DFT results

SOGGA predicts that a neutral Zn-on-Ag antisite in Ag2Zn3Al2 (space group C2/m) (28-atom cell, from the pure elements) (remark: doubtful: it includes the strain energy of another functional's geometry) has an E_f of 0.21 eV. DFT (LDA) predicts that a neutral Nb-site vacancy (V_Nb) (site 1 of 2) in rhombohedral Nb6C3N (space group R3) (relative to the pure elements, supercell of 40 atoms) (remark: doubtful: it includes the strain energy of another functional's geometry) has an E_f of 4.67 eV. DFT (PBEsol) predicts that a neutral B vacancy (site 1 of 2) in InB4Sb5 (space group Cm) (30-atom cell, from the pure elements) has an E_f of -0.73 eV. DFT (r2SCAN) gives a neutral Pd-site vacancy (V_Pd) (site 3 of 5) in tetragonal ZrPd14Au (space group P4/mmm) (relative to the pure elements, supercell of 32 atoms) an E_f of 1.54 eV. BLYP gives a neutral Pt-site vacancy (V_Pt) (6-fold site) in hexagonal SrPt4B (space group P6/mmm) (relative to the pure elements, supercell of 36 atoms) (remark: doubtful: it includes the strain energy of another functional's geometry) an E_f of 0.15 eV. hybrid DFT (HSE06) gives the neutral Te self-interstitial (Te_i) in trigonal MgCd2Se2Te (space group P3m1) (relative to the pure elements, supercell of 24 atoms) (remark: doubtful: it includes the strain energy of another functional's geometry) an E_f of 2.22 eV. hybrid DFT (HSE06) predicts that a neutral La antisite on the Rh site (La_Rh) (site 2 of 3) in tetragonal La2Rh4AgSb3 (space group P-4m2) (relative to the pure elements, supercell of 30 atoms) (remark: doubtful: it includes the strain energy of another functional's geometry) has an E_f of 1.84 eV. hybrid DFT (HSE06) gives a neutral Ga antisite on the Sc site (Ga_Sc) in cubic Sc6Ga2O (space group Fm-3m) (relative to the pure elements, supercell of 36 atoms) (remark: doubtful: it includes the strain energy of another functional's geometry) an E_f of 0.14 eV. PET-OMat-S (machine-learned potential) predicts that a neutral Se vacancy (6-fold site) in CaY6Se8 (space group Fm-3m) (60-atom cell, from the pure elements) has an E_f of 4.22 eV. DFT (LDA) gives the neutral O self-interstitial (O_i) in monoclinic Ti3GeO8 (space group P2) (relative to the pure elements, supercell of 24 atoms) (remark: doubtful: it includes the strain energy of another functional's geometry) an E_f of 1.54 eV. DFT (PBEsol) gives a neutral Sc-site vacancy (V_Sc) in monoclinic Sc2C3N6 (space group C2/m) (relative to the pure elements, supercell of 33 atoms) an E_f of 10.11 eV. DFT (PBEsol) gives a neutral interstitial N atom (N_i) in hexagonal Ti6VSb2 (space group P-62m) (relative to the pure elements, supercell of 27 atoms) an E_f of -2.96 eV. DFT (LDA) predicts that a neutral In antisite on the Sb site (In_Sb) (site 1 of 2) in tetragonal In4Sb3Se (space group I-42m) (relative to the pure elements, supercell of 32 atoms) (remark: doubtful: it includes the strain energy of another functional's geometry) has an E_f of -0.14 eV. MACE-MPA-0 (machine-learned potential) gives a neutral Te-site vacancy (V_Te) (site 4 of 5) in rhombohedral Cd7S2Te5 (space group R3m) (relative to the pure elements, supercell of 42 atoms) an E_f of 2.40 eV. DFT (r2SCAN) predicts that a neutral interstitial C atom (C_i) in tetragonal Pt5Cu (space group P4/mmm) (supercell of 24 atoms, under platinum-rich conditions) has an E_f of 1.88 eV. BLYP gives a neutral Bi-on-Pd antisite (site 1 of 4) in HfPd9Bi2 (space group P4/mmm) (24-atom cell, from the pure elements) (remark: doubtful: it includes the strain energy of another functional's geometry) an E_f of 4.43 eV. SevenNet-0 (machine-learned potential) gives a neutral interstitial H atom (H_i) in tetragonal RbLiSe (space group P4/nmm) (relative to the pure elements, supercell of 24 atoms) an E_f of 1.75 eV. DFT (PBEsol) predicts that a neutral Al vacancy in TaW6Al (space group P4/mmm) (32-atom cell, from the pure elements) has an E_f of 3.24 eV. DFT (r2SCAN) gives a neutral interstitial Cu atom (Cu_i) in tetragonal Cs2SrMgBi2 (space group P-4m2) (relative to the pure elements, supercell of 24 atoms) an E_f of 1.73 eV. DFT (PBEsol) gives a neutral Zn-site vacancy (V_Zn) (site 1 of 7) in monoclinic MgZn7S5Se3 (space group Cm) (relative to the pure elements, supercell of 32 atoms) (remark: doubtful) an E_f of 3.57 eV. DFT (PBEsol) gives a neutral Zn antisite on the Ru site (Zn_Ru) in trigonal Zr3RuZn2 (space group P-3m1) (relative to the pure elements, supercell of 36 atoms) an E_f of 0.25 eV. LAK predicts that a neutral Sr-on-Ba antisite in BaSrAl4 (space group F-43m) (24-atom cell, from the pure elements) (remark: doubtful: it includes the strain energy of another functional's geometry) has an E_f of -0.37 eV. DFT (r2SCAN) gives a neutral Ag-site vacancy (V_Ag) in tetragonal HfAuAg (space group P4/nmm) (relative to the pure elements, supercell of 24 atoms) an E_f of 0.76 eV. SCAN+rVV10 predicts that a neutral Te-site vacancy (V_Te) (next to 3 Cd and 1 Hg) in monoclinic Cd5HgSe4Te2 (space group Cm) (relative to the pure elements, supercell of 36 atoms) (remark: doubtful: it includes the strain energy of another functional's geometry) has an E_f of 1.75 eV. hybrid DFT (HSE06) predicts that a neutral S vacancy in Ga2SSe2 (space group Cc) (30-atom cell, from the pure elements) has an E_f of 1.66 eV. r²SCAN+SOC predicts that the neutral Sn self-interstitial (Sn_i) in tetragonal Ba2AgZn3Sn4 (space group P-4m2) (relative to the pure elements, supercell of 30 atoms) (remark: doubtful: it includes the strain energy of another functional's geometry) has an E_f of 1.91 eV. DFT (PBEsol) gives a neutral In-site vacancy (V_In) in monoclinic SrCuInSe3 (space group P21/m) (relative to the pure elements, supercell of 24 atoms) an E_f of 3.00 eV. DFT (r2SCAN) gives a neutral Ga-site vacancy (V_Ga) (next to 1 Ga and 2 Si) in monoclinic Ba3Ga4Si2 (space group C2/m) (relative to the pure elements, supercell of 27 atoms) an E_f of 1.87 eV. DFT (LDA) predicts that a neutral Ta-site vacancy (V_Ta) (site 3 of 3) in tetragonal Ta3Mo (space group I4/mmm) (supercell of 32 atoms, under molybdenum-rich conditions) (remark: doubtful: it includes the strain energy of another functional's geometry) has an E_f of 3.12 eV. DFT (PBEsol) predicts that a neutral S vacancy (site 2 of 3) in Zn2SSe (space group Cm) (36-atom cell, from the pure elements) has an E_f of 3.70 eV. DFT (r2SCAN) predicts that a neutral Mg-site vacancy (V_Mg) in tetragonal MgSc2Sn (space group P4/mmm) (relative to the pure elements, supercell of 32 atoms) has an E_f of 1.00 eV. DFT (PBEsol) gives the neutral S self-interstitial (S_i) in monoclinic Cd6S5Se (space group Cm) (relative to the pure elements, supercell of 24 atoms) (remark: doubtful: it relaxed to a cell whose proportions differ from the given one's by over 8%) an E_f of 1.39 eV.